| compound | symmetry | system | method | net magnetic moment μ [μB/atom] |
|---|---|---|---|---|
| hexagonal tungsten rhenium sulfide (WReS4) | P-6m2 | - | rev-vdW-DF2 | 0.1 |
| VPd3Ni2SiGe2 | Pm | -2.4% biaxial strain in the (001) plane | GGA-PBEsol | 0.1 |